formula, case, functional, remark, Na 1s binding energy minus that of interstitial sodium in charge state +1 [eV]
low quartz (silica), "gallium–sodium complex (Ga_Si–Na_i), charge 0, atom: Na with 6 O at 2.16 to 2.69 Å, part of the defect", HSE06 ΔSCF on r²SCAN geometries, "such values missed their lab check, which had only other elements", -1.26